{"formula": "aqueous Si(OSi(OH)3)F2-OSi(OH)3", "case": "before any attack on the bond shown by the dash", "xc": "ωB97M-V/SMD//B3LYP-D4", "WBI of the Si–O bond to the leaving group": 0.76, "intrinsic atomic orbital partial charge on the central silicon atom [e]": 2.10, "partial charge on the leaving oxygen from intrinsic atomic orbital analysis [e]": -1.02, "highest occupied orbital eigenvalue εH [eV]": -11.694, "LUMO eigenvalue (state may have diffuse character) [eV]": 0.412}
{"formula": "second transition state in the aqueous cleavage of the Si-O bond of Si(OH)2(O⁻)-OSiH3 (a cluster model of SiO2 in an alkali) by HF with H3O⁺", "case": "3 further explicit waters, etchant at 1 mol/L, its parts already together, associative path; at this point: H transfer", "xc": "ωB97M-V/SMD//B3LYP-D4", "WBI of the Si–O bond to the leaving group": 0.40, "intrinsic atomic orbital partial charge on the central silicon atom [e]": 1.91, "partial charge on the leaving oxygen from intrinsic atomic orbital analysis [e]": -0.91}
{"formula": "the fourth intermediate in the aqueous cleavage of the Si-O bond of SiF3-OSi(OH)3 (a cluster model of SiO2) by H2PO4⁻", "case": "3 further explicit waters, etchant at 1 mol/L, associative path; at this point: adduct", "xc": "ωB97M-V/SMD//B3LYP-D4", "WBI of the Si–O bond to the leaving group": 0.36, "intrinsic atomic orbital partial charge on the central silicon atom [e]": 1.94, "partial charge on the leaving oxygen from intrinsic atomic orbital analysis [e]": -0.85}
{"formula": "fifth intermediate in the aqueous cleavage of the Si-O bond of SiF3-OAs(OH)2 (a cluster model of arsenic-doped oxide) by HF2⁻", "case": "3 further explicit waters, etchant at 1 mol/L, associative path; at this point: adduct", "xc": "ωB97M-V/SMD//B3LYP-D4", "WBI of the Si–O bond to the leaving group": 0.41, "intrinsic atomic orbital partial charge on the central silicon atom [e]": 1.99, "partial charge on the leaving oxygen from intrinsic atomic orbital analysis [e]": -0.77}
{"formula": "intermediate formed during Si–O scission of Si(OSiH₃)(OH)F-OSiH₃ (SiO₂ model cluster) by HF₂⁻ in water", "case": "3 further explicit waters, etchant at 1 mol/L, associative path; at this point: adduct", "xc": "ωB97M-V/SMD//B3LYP-D4", "WBI of the Si–O bond to the leaving group": 0.64, "intrinsic atomic orbital partial charge on the central silicon atom [e]": 1.94, "partial charge on the leaving oxygen from intrinsic atomic orbital analysis [e]": -1.01}
{"formula": "first transition state in the aqueous cleavage of the Si-O bond of Si(OSiH3)2(OH)-OSiH3 (a cluster model of SiO2) by acetic acid", "case": "3 further explicit waters, etchant at 1 mol/L, associative path; at this point: Si-O forms and 2 H transfers", "xc": "ωB97M-V/SMD//B3LYP-D4", "WBI of the Si–O bond to the leaving group": 0.71, "intrinsic atomic orbital partial charge on the central silicon atom [e]": 1.88, "partial charge on the leaving oxygen from intrinsic atomic orbital analysis [e]": -1.01, "Wiberg bond order of the Si–O bond being formed": 0.26}
{"formula": "the second intermediate in the aqueous cleavage of the Si-O bond of Si(OH)3-OGe(OH)3 (a cluster model of SiGe's oxide) by HF2⁻", "case": "3 further explicit waters, etchant at 1 mol/L, associative path; at this point: adduct", "xc": "ωB97M-V/SMD//B3LYP-D4", "WBI of the Si–O bond to the leaving group": 0.32, "intrinsic atomic orbital partial charge on the central silicon atom [e]": 1.93, "partial charge on the leaving oxygen from intrinsic atomic orbital analysis [e]": -0.82, "Wiberg bond order (WBO) of the new silicon–fluorine bond": 0.53}
{"formula": "TS2 (Si(OSiH₃)(OH)₂-OSiH₃ + HF, Si–O cleavage, SiO₂ cluster model, aq.)", "case": "no further explicit waters, etchant at 1 mol/L, associative path; at this point: Si-O breaks and H transfer", "xc": "ωB97M-V/SMD//B3LYP-D4", "WBI of the Si–O bond to the leaving group": 0.40, "intrinsic atomic orbital partial charge on the central silicon atom [e]": 1.96, "partial charge on the leaving oxygen from intrinsic atomic orbital analysis [e]": -0.96}
{"formula": "first intermediate in the aqueous cleavage of the Si-O bond of Si(OH)F2-OSiH3 (a cluster model of SiO2) by H3PO4 with H3O⁺", "case": "3 further explicit waters, etchant at 1 mol/L, its parts already together, associative path; at this point: adduct", "xc": "ωB97M-V/SMD//B3LYP-D4", "WBI of the Si–O bond to the leaving group": 0.67, "intrinsic atomic orbital partial charge on the central silicon atom [e]": 1.97, "partial charge on the leaving oxygen from intrinsic atomic orbital analysis [e]": -1.00}
{"formula": "the second transition state in the aqueous cleavage of the Si-O bond of Si(OH)3-OTi(OH)3 (a cluster model of a silicate of Ti) by F⁻", "case": "3 further explicit waters, etchant at 1 mol/L, associative path; at this point: Si-O breaks", "xc": "ωB97M-V/SMD//B3LYP-D4", "WBI of the Si–O bond to the leaving group": 0.24, "intrinsic atomic orbital partial charge on the central silicon atom [e]": 1.93, "partial charge on the leaving oxygen from intrinsic atomic orbital analysis [e]": -0.76}
{"formula": "the second intermediate in the aqueous cleavage of the Si-O bond of Si(OH)3-OSiH3 (a cluster model of SiO2) by water", "case": "6 further explicit waters, in pure water, associative path; at this point: adduct", "xc": "ωB97M-V/SMD//B3LYP-D4", "WBI of the Si–O bond to the leaving group": 0.33, "intrinsic atomic orbital partial charge on the central silicon atom [e]": 1.88, "partial charge on the leaving oxygen from intrinsic atomic orbital analysis [e]": -0.85}
{"formula": "first intermediate (IM1) of the aqueous Si(OH)₃-OSiH₃ + HF reaction (Si–O cleavage, SiO₂ cluster model)", "case": "1 further explicit water, etchant at 1 mol/L, associative path; at this point: adduct", "xc": "ωB97M-V/SMD//B3LYP-D4", "WBI of the Si–O bond to the leaving group": 0.68, "intrinsic atomic orbital partial charge on the central silicon atom [e]": 1.93, "partial charge on the leaving oxygen from intrinsic atomic orbital analysis [e]": -1.03, "Wiberg bond order (WBO) of the new silicon–fluorine bond": 0.52}
{"formula": "second transition state in the aqueous cleavage of the Si-O bond of Si(OSiH3)3-OH (a cluster model of SiO2) by H2O2 (keeping its O-O bond)", "case": "3 further explicit waters, etchant at 1 mol/L, associative path; at this point: Si-O breaks", "xc": "ωB97M-V/SMD//B3LYP-D4", "WBI of the Si–O bond to the leaving group": 0.23, "intrinsic atomic orbital partial charge on the central silicon atom [e]": 1.89, "partial charge on the leaving oxygen from intrinsic atomic orbital analysis [e]": -0.74}
{"formula": "intermediate in the aqueous cleavage of the Si-O bond of Si(OH)2-O in the ring Si(OH)2O(SiH2O)4 (a cluster model of SiO2) by HF", "case": "3 further explicit waters, etchant at 1 mol/L, associative path; at this point: adduct", "xc": "ωB97M-V/SMD//B3LYP-D4", "WBI of the Si–O bond to the leaving group": 0.51, "intrinsic atomic orbital partial charge on the central silicon atom [e]": 1.90, "partial charge on the leaving oxygen from intrinsic atomic orbital analysis [e]": -0.99, "Wiberg bond order (WBO) of the new silicon–fluorine bond": 0.48}
{"formula": "second intermediate in the aqueous cleavage of the Si-O bond of SiF3-OSiH3 (a cluster model of SiO2) by OH⁻ with N(CH3)4⁺", "case": "3 further explicit waters, etchant at 1 mol/L, its parts already together, associative path; at this point: adduct", "xc": "ωB97M-V/SMD//B3LYP-D4", "WBI of the Si–O bond to the leaving group": 0.57, "intrinsic atomic orbital partial charge on the central silicon atom [e]": 1.93, "partial charge on the leaving oxygen from intrinsic atomic orbital analysis [e]": -1.04}
{"formula": "first transition state for Si-O bond cleavage by H₃PO₄ with H₃O⁺ in the SiO₂ cluster model Si(OH)F₂-OSiH₃ in water", "case": "3 further explicit waters, etchant at 1 mol/L, its parts already together, associative path; at this point: Si-O forms", "xc": "ωB97M-V/SMD//B3LYP-D4", "WBI of the Si–O bond to the leaving group": 0.75, "intrinsic atomic orbital partial charge on the central silicon atom [e]": 2.01, "partial charge on the leaving oxygen from intrinsic atomic orbital analysis [e]": -1.01, "Wiberg bond order of the Si–O bond being formed": 0.23}
{"formula": "second transition state in the aqueous cleavage of the Si-O bond of Si(NH2)(OH)2-OSiH3 (a cluster model of silicon oxynitride) by acid hydrolysis with H3O⁺", "case": "3 further explicit waters, etchant at 1 mol/L, associative path; at this point: H transfer", "xc": "ωB97M-V/SMD//B3LYP-D4", "WBI of the Si–O bond to the leaving group": 0.69, "intrinsic atomic orbital partial charge on the central silicon atom [e]": 1.88, "partial charge on the leaving oxygen from intrinsic atomic orbital analysis [e]": -1.02}
{"formula": "the second transition state in the aqueous cleavage of the Si-O bond of Si(OPO(OH)2)(OSiH3)2-OSiH3 (a cluster model of SiO2) by OH⁻", "case": "3 further explicit waters, etchant at 1 mol/L, associative path; at this point: Si-O breaks and H transfer", "xc": "ωB97M-V/SMD//B3LYP-D4", "WBI of the Si–O bond to the leaving group": 0.41, "intrinsic atomic orbital partial charge on the central silicon atom [e]": 1.86, "partial charge on the leaving oxygen from intrinsic atomic orbital analysis [e]": -0.91}
{"formula": "first transition state in the aqueous cleavage of the Si-O bond of Si(CH3)2-O in the ring Si(CH3)2O(SiH2O)2 (a cluster model of a low-k organosilicate) by HF", "case": "3 further explicit waters, etchant at 1 mol/L, associative path; at this point: Si-F forms and 2 H transfers", "xc": "ωB97M-V/SMD//B3LYP-D4", "WBI of the Si–O bond to the leaving group": 0.48, "intrinsic atomic orbital partial charge on the central silicon atom [e]": 1.66, "partial charge on the leaving oxygen from intrinsic atomic orbital analysis [e]": -1.03, "Wiberg bond order of the Si–F bond being formed": 0.35}
{"formula": "third TS of the aqueous Si(OSiH₃)F₂-OSiH₃ + HF reaction (Si-O bond-breaking pathway, cluster model of SiO₂)", "case": "1 further explicit water, etchant at 1 mol/L, associative path; at this point: Si-O breaks", "xc": "ωB97M-V/SMD//B3LYP-D4", "WBI of the Si–O bond to the leaving group": 0.22, "intrinsic atomic orbital partial charge on the central silicon atom [e]": 2.07, "partial charge on the leaving oxygen from intrinsic atomic orbital analysis [e]": -0.87}
{"formula": "second transition state in the aqueous cleavage of the Si-O bond of SiF3-OSi(OH)3 (a cluster model of SiO2) by water (helped by F⁻)", "case": "3 further explicit waters, etchant at 1 mol/L, associative path; at this point: Si-O breaks and H transfer", "xc": "ωB97M-V/SMD//B3LYP-D4", "remark": "the vibrations don't confirm a saddle", "WBI of the Si–O bond to the leaving group": 0.20, "intrinsic atomic orbital partial charge on the central silicon atom [e]": 2.06, "partial charge on the leaving oxygen from intrinsic atomic orbital analysis [e]": -0.90}
{"formula": "Si(NHSiH₃)₂(OH)-OSiH₃(aq)", "case": "prior to attack on the bond marked by the dash", "xc": "ωB97M-V/SMD//B3LYP-D4", "WBI of the Si–O bond to the leaving group": 0.69, "intrinsic atomic orbital partial charge on the central silicon atom [e]": 1.85, "partial charge on the leaving oxygen from intrinsic atomic orbital analysis [e]": -1.02, "highest occupied orbital eigenvalue εH [eV]": -9.837, "LUMO eigenvalue (state may have diffuse character) [eV]": 0.784}
{"formula": "the third transition state in the aqueous cleavage of the Si-O bond of Si(OH)2-O in the ring Si(OH)2O(SiH2O)3 (a cluster model of SiO2) by water", "case": "3 further explicit waters, in pure water, associative path; at this point: Si-O breaks and H transfer", "xc": "ωB97M-V/SMD//B3LYP-D4", "WBI of the Si–O bond to the leaving group": 0.41, "intrinsic atomic orbital partial charge on the central silicon atom [e]": 1.86, "partial charge on the leaving oxygen from intrinsic atomic orbital analysis [e]": -0.91}
{"formula": "second intermediate in the aqueous cleavage of the Si-O bond of SiF3-OB(OH)3⁻ (a cluster model of borosilicate glass) by F⁻", "case": "3 further explicit waters, etchant at 1 mol/L, associative path; at this point: adduct", "xc": "ωB97M-V/SMD//B3LYP-D4", "remark": "continuum solvation is poor at so high a charge", "WBI of the Si–O bond to the leaving group": 0.61, "intrinsic atomic orbital partial charge on the central silicon atom [e]": 1.96, "partial charge on the leaving oxygen from intrinsic atomic orbital analysis [e]": -0.91}
{"formula": "third intermediate in the aqueous cleavage of the Si-O bond of Si(OH)F2-OSiH3 (a cluster model of SiO2) by water (helped by H3PO4)", "case": "3 further explicit waters, etchant at 1 mol/L, associative path; at this point: adduct", "xc": "ωB97M-V/SMD//B3LYP-D4", "WBI of the Si–O bond to the leaving group": 0.38, "intrinsic atomic orbital partial charge on the central silicon atom [e]": 1.98, "partial charge on the leaving oxygen from intrinsic atomic orbital analysis [e]": -0.85}
{"formula": "first transition state in the aqueous cleavage of the Si-O bond of Si(OSiH3)2(OH)-OSiH3 (a cluster model of SiO2) by NH2OH (by its O)", "case": "3 further explicit waters, etchant at 1 mol/L, associative path; at this point: Si-O forms", "xc": "ωB97M-V/SMD//B3LYP-D4", "WBI of the Si–O bond to the leaving group": 0.72, "intrinsic atomic orbital partial charge on the central silicon atom [e]": 1.89, "partial charge on the leaving oxygen from intrinsic atomic orbital analysis [e]": -1.01, "Wiberg bond order of the Si–O bond being formed": 0.20}
{"formula": "third transition state in the aqueous cleavage of the Si-O bond of SiF2-O in the ring SiF2O(SiH2O) (a cluster model of strained SiO2) by water", "case": "3 further explicit waters, in pure water, associative path; at this point: Si-O breaks and H transfer", "xc": "ωB97M-V/SMD//B3LYP-D4", "WBI of the Si–O bond to the leaving group": 0.36, "intrinsic atomic orbital partial charge on the central silicon atom [e]": 1.97, "partial charge on the leaving oxygen from intrinsic atomic orbital analysis [e]": -0.96}
{"formula": "second transition state in the aqueous cleavage of the Si-O bond of Si(OH)2-O in the ring Si(OH)2O(SiH2O)4 (a cluster model of SiO2) by HF2⁻", "case": "3 further explicit waters, etchant at 1 mol/L, associative path; at this point: 2 H transfers", "xc": "ωB97M-V/SMD//B3LYP-D4", "WBI of the Si–O bond to the leaving group": 0.37, "intrinsic atomic orbital partial charge on the central silicon atom [e]": 1.91, "partial charge on the leaving oxygen from intrinsic atomic orbital analysis [e]": -0.90}
{"formula": "the fourth intermediate in the aqueous cleavage of the Si-O bond of SiF3-OB(OH)3⁻ (a cluster model of borosilicate glass) by HF with H3O⁺", "case": "3 further explicit waters, etchant at 1 mol/L, its parts already together, associative path; at this point: adduct", "xc": "ωB97M-V/SMD//B3LYP-D4", "WBI of the Si–O bond to the leaving group": 0.34, "intrinsic atomic orbital partial charge on the central silicon atom [e]": 1.99, "partial charge on the leaving oxygen from intrinsic atomic orbital analysis [e]": -0.70}
{"formula": "second intermediate in the aqueous cleavage of the Si-O bond of Si(NH2)(OH)2-OSiH3 (a cluster model of silicon oxynitride) by water (helped by H3PO4)", "case": "3 further explicit waters, etchant at 1 mol/L, associative path; at this point: adduct", "xc": "ωB97M-V/SMD//B3LYP-D4", "WBI of the Si–O bond to the leaving group": 0.57, "intrinsic atomic orbital partial charge on the central silicon atom [e]": 1.85, "partial charge on the leaving oxygen from intrinsic atomic orbital analysis [e]": -1.01}
{"formula": "intermediate in the aqueous cleavage of the Si-O bond of Si(C3H7)(OH)2-OSiH3 (a cluster model of a low-k film or a silane's monolayer) by OH⁻", "case": "3 further explicit waters, etchant at 1 mol/L, associative path; at this point: adduct", "xc": "ωB97M-V/SMD//B3LYP-D4", "WBI of the Si–O bond to the leaving group": 0.52, "intrinsic atomic orbital partial charge on the central silicon atom [e]": 1.75, "partial charge on the leaving oxygen from intrinsic atomic orbital analysis [e]": -1.05}
{"formula": "intermediate in the aqueous cleavage of the Si-O bond of SiH3-OH by F⁻", "case": "3 further explicit waters, etchant at 1 mol/L, associative path; at this point: adduct", "xc": "ωB97M-V/SMD//B3LYP-D4", "WBI of the Si–O bond to the leaving group": 0.47, "intrinsic atomic orbital partial charge on the central silicon atom [e]": 1.07, "partial charge on the leaving oxygen from intrinsic atomic orbital analysis [e]": -0.87, "Wiberg bond order (WBO) of the new silicon–fluorine bond": 0.41}